Calculated properties

Ga₅Ti₄Zn (#83) by r²SCAN → mass per unit volume 6.56 g/cm3, energy above the convex hull of competing phases 12 meV per atom, atomization energy per atom 3.92 eV per atom, density of states at the Fermi level 0.48 per eV per atom
SiTc₂ (#62) by r²SCAN → mass per unit volume 8.96 g/cm3, energy above the convex hull of competing phases 154 meV per atom, atomization energy per atom 6.00 eV per atom, density of states at the Fermi level 0.78 per eV per atom
Bi₂S₄Sn (#166) by rev-vdW-DF2 → mass per unit volume 6.13 g/cm3, energy above the convex hull of competing phases 23 meV per atom
gamma-Fe₂O₆W by r²SCAN+U → mass per unit volume 6.69 g/cm3, energy above the convex hull of competing phases 13 meV per atom
Ba₂MoO₄ (#71) by r²SCAN+U → mass per unit volume 6.52 g/cm3, energy above the convex hull of competing phases 14 meV per atom, density of states at the Fermi level 0.11 per eV per atom
AuKSn (#12) by r²SCAN → mass per unit volume 6.46 g/cm3, energy above the convex hull of competing phases 20 meV per atom, atomization energy per atom 2.87 eV per atom, density of states at the Fermi level 0.35 per eV per atom
Fe2CoCu (I4/mmm) by r²SCAN → mass per unit volume 8.45 g/cm3, energy above the convex hull of competing phases 148 meV per atom, atomization energy per atom 4.46 eV per atom, density of states at the Fermi level 0.48 per eV per atom
Zr2CS (R-3m) by r²SCAN → mass per unit volume 6.01 g/cm3, energy above the convex hull of competing phases 70 meV per atom, atomization energy per atom 6.97 eV per atom, density of states at the Fermi level 0.32 per eV per atom; vs measured: Zr2CS (P63/mmc): density 6.2 g/cm³
Hf₄N₆Sr (#63) by r²SCAN+rVV10 → mass per unit volume 10.32 g/cm3, energy above the convex hull of competing phases -41 meV per atom, atomization energy per atom 7.12 eV per atom
NpRu6Al5 (Cmmm) by r²SCAN → mass per unit volume 9.57 g/cm3, energy above the convex hull of competing phases -15 meV per atom, atomization energy per atom 5.67 eV per atom, density of states at the Fermi level 0.48 per eV per atom
CsCl-type HgMn by r²SCAN → mass per unit volume 11.62 g/cm3, energy above the convex hull of competing phases 41 meV per atom, atomization energy per atom 1.80 eV per atom, density of states at the Fermi level 0.46 per eV per atom
PtTc₅Zr₆ (#71) by r²SCAN → mass per unit volume 9.63 g/cm3, energy above the convex hull of competing phases -12 meV per atom, atomization energy per atom 6.50 eV per atom, density of states at the Fermi level 0.64 per eV per atom